{"formula": "hydroxylated (001) surface of monoclinic ZrO₂ with 7.5 bridging OH groups per nm²", "case": "surface Zr atom (bonded to 6 O, and to N of the adsorbate; 1.0 Å below the adsorbate-free surface's top heavy atom) beside the adsorbed product of the step O-H* + Zr(NEtMe)4 → O-Zr(NEtMe)3* + HNEtMe, surface coverage 0.93 nm⁻²", "xc": "r2SCAN on r2SCAN+rVV10 geometries", "remark": "the product may have lower forms", "Bader effective charge of zirconium in the ground state [e]": 2.64, "Q_Bader of Zr (final state, incl. core-hole charge) [e]": 2.66}